Computed values

Compound	Functional	Dead layer [Å of SiO₂]	Capacitor's equivalent oxide thickness [Å]
Ir on BO2-terminated BaZrO3 under −2% strain with Sr and Ti in the oxide surface region	PBEsol slabs in finite fields	0.329	1.20